First-principles data

According to PBEsol, monoclinic Fe4ScSrGe4 (C2/m, #12) has an E_f of -0.35 eV/atom.

According to HSE06, rhombohedral calcium orthotellurate (R-3, #148) has an E_f of -2.46 eV/atom.

According to PBEsol, orthorhombic In2Fe3B2 (Cmmm, #65) (FM state) has an E_f of -0.05 eV/atom.

According to PBEsol, Al7Sb5As2 (R3m) has an E_f of -0.17 eV/atom.

At the SCAN+rVV10 level, tetragonal AlCu3Co (I4mm, #107) (remark: doubtful: it includes the strain energy of another functional's geometry) shows an E_f of -0.08 eV/atom.

According to r2SCAN, orthorhombic ZnY2N (Cmcm, #63) has an E_f of -1.13 eV/atom.

According to LDA, rhombohedral Al2In2P3Sb (R3m, #160) (remark: doubtful: it includes the strain energy of another functional's geometry) has an E_f of -0.25 eV/atom.

At the SevenNet-l3i5 (machine-learned potential) level, rhombohedral RhNaF6 (R-3, #148) shows an E_f of -1.83 eV/atom.